formula, case, theory, remark, log10 of the uptake rate on Ru(0001) over that on SiO2 (250 °C), log10 of the uptake rate on Ru(0001) over that on SiO2 (350 °C)
pristine Ru(0001) compared to a-SiO2 with a surface OH density of 4.1 per nm², "initial uptake of (2,4-dimethylpentadienyl)(ethylcyclopentadienyl)ruthenium after the inhibitor aniline (100 Pa; a layer with a one-molecule gap in each cell wherever it stays), precursor partial pressure 10 Pa", transition-state theory on rev-vdW-DF2//r2SCAN+rVV10 (no better than guessing on published processes), "this method missed its lab check on sticking probabilities; first steps on ideal surfaces, not a film's selectivity; one patch of a glass that a learned potential made; the slab has a lower form; this approach missed its lab check on selectivity; uptake on Ru(0001) may be too high; uptake on SiO2 is rough", 8.1, 6.6